[r2SCAN with HSE06 band edges] La2ZnPtO6 (space group P21/c), Pt vacancy (remark: further charges may be stable): number of unpaired electrons (q = +2) = 0.00, number of unpaired electrons (q = 0) = 0.00, number of unpaired electrons (q = -3) = 1, number of unpaired electrons (q = -4) = 0.00